Calculated properties

baddeleyite-type hafnia, Y_Hf–Cu_i center, charge -1, spin 1/2, about C1 symmetry, nucleus: Hf with 7 O at 2.02 to 2.32 Å and 1 Cu at 2.57 Å, 2.57 Å from the atom with the most spin by PBEsol on HSE06 geometries (remark: this charge is never the stable one) → net spin on the atom (in its Voronoi cell) 0.126 electrons
diamond cubic Si [Fd-3m], Ga on Si's site next to S on Si's site, charge 0, spin 1/2, about C3v symmetry, nucleus: Si with 3 Si at 2.35 Å and 1 S at 2.39 Å, with the most spin, mean of 3 alike by hybrid DFT (HSE06) (remark: probably depends on the cell's size) → net spin on the atom (in its Voronoi cell) 0.110 electrons, net s spin on the atom (in its PAW sphere) 0.004 electrons, net p spin on the atom (in its PAW sphere) 0.035 electrons, net d spin on the atom (in its PAW sphere) 0.001 electrons
HZO [Pc], Sr_Hf–W_Hf center, polar orthorhombic phase, Hf and Zr in alternate (001) planes, charge +1, spin 1/2, about C1 symmetry, nucleus: W with 7 O at 1.77 to 2.30 Å, part of the defect, 3.77 Å from the atom with the most spin by DD-PBE0 on HSE06 geometries (remark: this charge is never the stable one) → net spin on the atom (in its Voronoi cell) -0.001 electrons
zinc-blende silicon carbide, Mn_Si center, 3C polytype, charge -1, spin 2, about Cs symmetry, nucleus: Si with 4 C at 1.86 to 1.90 Å, 3.07 Å from the atom with the most spin, mean of 4 alike, the lower in isotropic coupling's size of 2 such by DD-PBE0 on HSE06 geometries → net spin on the atom (in its Voronoi cell) 0.017 electrons
baddeleyite (zirconium dioxide), C_O–Hf_Zr center, charge +3, spin 1/2, on the O site with 3 Zr at a mean 2.09 Å, about C1 symmetry, nucleus: Hf with 6 O at 2.03 to 2.30 Å and 1 C at 2.46 Å, part of the defect, 2.46 Å from the atom with the most spin by DD-PBE0 on HSE06 geometries → net spin on the atom (in its Voronoi cell) 0.050 electrons